crystal & symmetry & case & method & remark & top zone-centre optical mode [cm^-1] \\
\hline
Nb3C & Immm & - & DFT (PBEsol) & without LO-TO splitting & 715 \\
hexagonal CNbSnW & P-6m2 & - & PET-MAD-S 1.6 (machine-learned potential) & without LO-TO splitting & 592 \\
orthorhombic AgBaS2SeY & Cmcm & - & PET-OMAD-S (machine-learned potential) & without LO-TO splitting & 267 \\
monoclinic PbS3SnTl2 & Cm & - & PET-MAD-S 1.6 (machine-learned potential) & without LO-TO splitting & 254 \\
orthorhombic FeMo3V4 & Fmmm & - & DFT (PBEsol) & without LO-TO splitting & 320 \\
orthorhombic Ge3Si & Pmma & +3% biaxial strain in the (010) plane & DFT-LDA & without LO-TO splitting & 387 \\
rhombohedral O9Pb3Sc4 & R-3 & on the lattice of Ba3Sc4O9 & MACE-MPA-0 (machine-learned potential) & without LO-TO splitting & 643 \\
rhombohedral AgH5Rb4 & R-3m & - & HSE06 hybrid DFT & without LO-TO splitting & 826 \\